Au₄O₃S₃ (space group C2), +3% (001) biaxial strain by HSE06@PBE -> calculated min. direct gap 1.446 eV
ordered W₀.₅Mo₀.₅S₁.₅Te₀.₅ (space group Imm2), biaxially strained by -2.25% in the (010) plane, cell otherwise fixed by LDA (remark: doubtful: the gap is so narrow that the bands may be crossed or inverted) -> calculated min. direct gap 0.764 eV
YGaAlN₃ (space group Cm), -0.75% [001] uniaxial strain by PBE -> calculated min. direct gap 2.475 eV
InGaO₃ (space group R32) by PBEsol -> calculated min. direct gap 1.781 eV [experiment: InGaO3 (β-Ga2O3 type, C2/m): band gap 3.3 eV (approximate)]